HfTc₂U (Fm3̄m) by DFT (PBE) → formation energy per atom -0.18 eV per atom
manganese chromate (I4₁md) by r2SCAN meta-GGA → formation energy per atom -2.08 eV per atom
Cs₂O₃Sn₂ (I2₁3) by DFT (PBE) → formation energy per atom -1.41 eV per atom
NaOH·3H₂O (P6₃) by r2SCAN+rVV10 → formation energy per atom -1.16 eV per atom
scandium arsenate (I4₁/a), without spin polarization by r2SCAN meta-GGA → formation energy per atom -2.46 eV per atom
(CH4O)2(Br2) (P21/c) by r2SCAN+D4 → formation energy per atom -0.42 eV per atom
Co₃O₁₂Si₄ (C2/m) by r2SCAN+U → formation energy per atom -2.38 eV per atom
Mn2RuPd7Pt2 (Cmmm) by r2SCAN meta-GGA → formation energy per atom -0.24 eV per atom
GaRb₅Se₄ (Cmc2₁), without spin polarization by DFT (PBE) → formation energy per atom -1.06 eV per atom
lithium tetrahydroborate (R3m) by r2SCAN meta-GGA → formation energy per atom -0.34 eV per atom [measured: LiBH4 (Pnma): formation enthalpy -190.8 kJ/mol (298 K)]
Ru₃Ta₂V (Cmmm) by DFT (PBE) → formation energy per atom -0.27 eV per atom
ordered K₀.₅Na₀.₅BO₂ (Pmn2₁) by HSE06 hybrid DFT → formation energy per atom -2.31 eV per atom
Fe₂O₉RuSr₃ (P4/mmm) by r2SCAN meta-GGA → formation energy per atom -2.21 eV per atom
CsCuHg₂S₃ (P4₂/mmc) by r2SCAN meta-GGA → formation energy per atom -0.51 eV per atom
NbNiB (Pnma) by r2SCAN meta-GGA → formation energy per atom -0.62 eV per atom
CaCl₅CsMg (C2/c) by r2SCAN+rVV10 → formation energy per atom -2.45 eV per atom
H₃O₁₁V₄ (Pc) by r2SCAN+U → formation energy per atom -1.98 eV per atom
C₂H₅SBr (P2₁) by r2SCAN+D4 → formation energy per atom -0.14 eV per atom
AuCsNi₂Se₄ (Cmmm) by r2SCAN+rVV10 → formation energy per atom -0.49 eV per atom
CaSnZn (P6₃mc) by r2SCAN meta-GGA → formation energy per atom -0.59 eV per atom
EuNbO₆Ta₂ (Immm) by r2SCAN meta-GGA → formation energy per atom -2.90 eV per atom
Li₁₀S₇Tl₂ (R3m) by r2SCAN+rVV10 → formation energy per atom -1.24 eV per atom
CoF₇KMn (Imma) by r2SCAN+U → formation energy per atom -2.65 eV per atom
Ti3Fe2Os2Si (R-3m) by r2SCAN meta-GGA → formation energy per atom -0.58 eV per atom